DFT results

r2SCAN+U, for its lowest face run on Rh₂TeO₆ [Pnnm] finished: E_surf = 1.04 J m-2, ionisation potential (IP) of the facet = 6.44 eV
r2SCAN, for its lowest face run on Pt₂Al [Pmma] finished: E_surf = 1.75 J m-2, electron work function = 5.17 eV
r2SCAN, for its lowest face run on Gd₄O₄Se₃ [Amm2] finished: E_surf = 0.76 J m-2